Calculated properties

We ran MACE-MPA-0 (machine-learned potential) on orthorhombic Ta-W-Ru compound Ta4W3Ru (space group Fmmm, no. 69) and found that its cell volume per atom is 16.8 Å^3/atom.